Computed values

Crystal, Symmetry, Case, Theory, Energy of formation [eV]
GST124 (GeSb₂Te₄), -, "neutral Ge vacancy defect (VGe) in a sheet, relative to the pure elements, supercell of 28 atoms", MACE-MPA-0 (machine-learned potential), 1.01
Mo₂Si₆W, "C222, no. 21", "neutral W vacancy defect (VW), relative to the pure elements, supercell of 36 atoms", DFT (r2SCAN), 2.74
CdCl2, -, "neutral Cd vacancy in a sheet, 36-atom cell, Cd-rich", PET-OMat-S (machine-learned potential), 5.15
TaNbP2, Cm, "neutral P-on-Ta antisite (site 1 of 3), 36-atom cell, from the pure elements", DFT (PBEsol), 4.17